1. ordered GeSe0.75S0.25 [P-1], Zn at an interstitial site, atomically ordered alloy: DD-RSH-CAM distance from the Zn atom to its nearest neighbour, Se (charge +2) 2.43 Å, distance from the Zn atom to its nearest neighbour, S (charge 0) 2.32 Å